- orthorhombic TiSi [Pnma], vacancy-mediated La diffusion, substituting for Si, with an Si vacancy partner, cell setting b < c < a: DFT (r2SCAN) Bader charge on La at the saddle point 0.60 e, magnetic moment of La at the transition state 0 Bohr magnetons, saddle-point relaxation volume 18.6 Å^3, minimum La-Ti distance at the transition state 2.38 Å